Simulation summary

compound & space group & method & formation energy from the elements [eV per atom] \\
\hline
HfPdGe & Pnma & r2SCAN+rVV10 & -0.89 \\
CaNiSiH & Pnma & r2SCAN+rVV10 & -0.51 \\
NaSr₄N₂I₃ & R3̄m & r2SCAN+rVV10 & -1.35 \\
TbNi₂Ge₂ & I4/mmm & r²SCAN & -0.73 \\
YTeF & P4/nmm & r²SCAN & -2.84 \\
BaRh₂ & P6₃/mmc & r²SCAN & -0.13 \\
Tb₂Mg₃Ni₂ & Cmmm & r²SCAN & -0.27 \\
olivine-type lithium magnesium phosphate & - & r²SCAN & -2.77 \\